Simulation summary

Rb2CuPtO4 [Amm2] / r2SCAN / cohesive energy with spin-orbit coupling 3.79 eV/atom
Na2IrH5 [Pnma] / r2SCAN / cohesive energy with spin-orbit coupling 2.92 eV/atom